DFT results

formula, system, theory, remark, Gibbs energy rise at 25 °C (between the two points that set ωB97M-V's barrier) [kJ/mol]
"solution-phase oxidation by HO₂⁻ of the In–P linkage in In(OH)₂(H₂O)–PH₂ (a cluster mimicking InP, with water as solvent)", "3 further explicit waters, etchant at 1 mol/L, multistep oxidation", B3LYP-D4/C-PCM, "this method missed its lab check; B3LYP-D4 and ωB97M-V disagree, so the saddle may be misplaced; the metal has fewer neighbors than in many solids, so may react far more easily than its film; the metal may hold too few waters; ωB97M-V's barriers on metals are below measured ones", 85.0
aqueous cleavage of the Si-O bond of SiF2-O in the ring SiF2O(SiH2O)2 (a cluster model of strained SiO2) by water (helped by H3PO4), "3 further explicit waters, etchant at 1 mol/L, associative path", B3LYP-D4/C-PCM, this method missed its lab check, 50.1